Simulation summary

Q: What does DFT (PBEsol) give for Cl substituting for Se (next to 2 Mn and 3 Ni) in a sheet of MnCoNiSe3 (1 in 18) (remark: doubtful)?
A: The work function is 4.8 eV.

Task: estimate the DFT (r2SCAN) result for a TiVRuSn(110) slab in F-43m (11.1 Å film).
Answer: net moment 0.8 μB per atom

Q: What does PBE0 give for a neutral Fe-site vacancy in wolframite-type iron vanadate in P2/c (24-atom cell) (remark: not the ground state; doubtful: the cell isn't fully relaxed)?
A: The calculated widest gap near the Fermi level is 2.667 eV, the calculated gap between filled and empty levels is 2.667 eV, the net spin moment of the cell is 12 μB and the largest spin moment on one atom is 4.108 μB.
When undoped FeVO4 (P-1) is measured, the optical gap is 2.1 eV.

Task: estimate the r²SCAN+rVV10 result for a Li-for-Sb substitution in tetradymite-type Sb2SeTe2 in R-3m (1 in 14) (remark: doubtful).
Answer: substitution energy -0.9 eV

Task: estimate the GW (G0W0 from r²SCAN) result for a Fe-for-In substitution (site 3 of 5) in In8PAs7 in Amm2 (1 in 16) (remark: doubtful).
Answer: calculated widest gap near the Fermi level 0.538 eV and calculated gap between filled and empty levels 0.288 eV

Q: What does DFT-LDA give for a manganese orthogermanate(010) slab in Pbam (13.9 Å film) (remark: not the ground state)?
A: The net moment is 1.4 μB per atom.

Task: estimate the r²SCAN+D3(BJ) result for a Lu-for-Ta substitution (14-fold site) in Ta2Se in P4/nmm (1 in 16).
Answer: lattice constant a 3.373 Å, lattice constant c 9.970 Å, mean distance from the doped site to its 14 nearest neighbours 3.064 Å and change in volume per atom 1.171 %

Q: What does BEEF-vdW give for the (11-20) surface of Ba5Sr2 in R-3m (3.4 Å film) (remark: doubtful: it includes the strain energy of another functional's geometry)?
A: The surface energy is 0.4 J/m².